{"compound": "FePt4Pd", "system": "(101) film, about 11 Å thick, with Co for the outermost Pt", "method": "DFT-HSE06", "density of states within about 0.2 eV of the Fermi level [states/eV per atom]": 0.395, "spin polarisation near the Fermi level [%]": -33.36, "largest spin moment on one atom [μB]": 3.532}
{"compound": "RhPdAs", "system": "(10-10) slab, about 11 Å thick (on the ordered crystal's own axes), with Pt for the outermost Pd", "method": "SOGGA", "density of states within about 0.2 eV of the Fermi level [states/eV per atom]": 0.410}
{"compound": "ZrCr6Ge6(10-11) surface", "space_group": "P6/mmm, No. 191", "system": "11.5 Å film", "method": "DFT-PBEsol", "density of states within about 0.2 eV of the Fermi level [states/eV per atom]": 0.843}
{"compound": "Sc3Rh2Al(110) surface", "space_group": "P4/mmm, No. 123", "system": "9.1 Å film", "method": "SG4", "remark": "doubtful", "density of states within about 0.2 eV of the Fermi level [states/eV per atom]": 0.717}